a-InGaZnO4 cooled at a rate of 270 × 10¹² K/s, In atom (bonded to 6 O at 2.11 to 2.41 Å), quenched sample no. 7, free of defects
functional: LAK on r²SCAN geometries
remark: such values missed their lab check, which had only other elements; a learned potential made the glass; the sign means little, as η is near 1
¹¹⁵In C_Q: 167 MHz

amorphous phase of In-Ga-Zn-O with 2:1:1 cation stoichiometry, In atom (bonded to 6 O; to 5 O without the defect; 3.74 Å from the defect) at interstitial H (charge -1; as H on metal; nearest metals Zn at 1.7 Å, In at 1.9 Å, In at 2.6 Å, Zn at 2.7 Å and In at 3.0 Å)
functional: LAK on r²SCAN geometries
remark: such values missed their lab check, which had only other elements; a learned potential made the glass; usually not the lowest form at this charge
¹¹⁵In C_Q: -206 MHz

amorphous In-Ga-Zn oxide (In:Ga:Zn = 3:1:2), In atom (bonded to 4 O; 3.35 Å from the defect) at interstitial H (charge -1; as H on metal; nearest metals In at 1.7 Å, Ga at 2.9 Å, In at 3.0 Å, In at 3.4 Å and In at 3.4 Å)
functional: DFT-r2SCAN
remark: such values missed their lab check, which had only other elements; a learned potential made the glass; usually not the lowest form at this charge; the sign means little, as η is near 1
¹¹⁵In C_Q: -275 MHz
η (EFG): 0.94

amorphous phase of In-Ga-Zn-O with 4:1:1 cation stoichiometry, In atom (bonded to 6 O; 3.96 Å from the defect) at an O vacancy holding one H (charge +1; as H on metal; the missing O was bonded to 2 In and 2 Ga; nearest metals Ga at 1.8 Å, Ga at 2.0 Å, In at 2.3 Å, In at 2.4 Å and Ga at 3.4 Å)
functional: DFT-r2SCAN
remark: such values missed their lab check, which had only other elements; a learned potential made the glass
¹¹⁵In C_Q: 208 MHz
η (EFG): 0.86